Computed values

## CdGe0.875Si0.125As2 [I-42d], random substitutional alloy
r2SCAN+rVV10 results
heat of mixing: 0.4 meV/atom
interaction parameter Ω: 0.015 eV per shared site
theoretical density: 5.52 g/cm³
relative volume of mixing ΔV_mix/V_Vegard: 0.0 %

## VW2MnB4 [Pmm2], (010) surface, ending in VMnB2 over W2B2
r2SCAN results
work function Φ: 4.28 eV

## CdSSe (25% Se) [P63mc], random substitutional alloy
HSE06 results
bandgap calculated with spin–orbit coupling (SOC): 1.97 eV
calculated bandgap bowing coefficient b: 0.24 eV
bowing parameter b (with SOC): 0.36 eV

## cinnabar-type mercury telluride, promethium atom occupying a mercury lattice site, in the growth that favours it most
r2SCAN+rVV10 with HSE06 band edges results
remark: further charges may be stable
defect formation energy at the valence band maximum (q = +1): 0.56 eV
defect formation energy at the valence band maximum (q = -1): 2.33 eV

## Li2Ba2SbAs [P-6m2], vacancy on the arsenic sublattice
r2SCAN+rVV10 with HSE06 band edges results
300 K emission peak width (FWHM) for capture of a CBM electron by the +2 charge state: 0.31 eV

## ZnO0.969S0.031 [F-43m], random substitutional alloy
r2SCAN results
mean nearest-neighbor Zn–O bond distance: 1.97 Å
mean nearest-neighbor Zn–S bond distance: 2.25 Å

## KYO2 [R-3m], (0001) surface, ending in half a plane of K over O, from the bulk band edges
r2SCAN results
remark: The ionisation energy lies outside the usual range, so it may be wrong
E_vac − E_CBM: -2.97 eV

## TiPtAl [P63/mmc], (0001) surface, ending in PtAl over Ti and, on the other side, ending in Ti over PtAl
r2SCAN results
γ_avg: 1.58 J/m²
average tensile surface stress (τ11 + τ22)/2: 2.0 N/m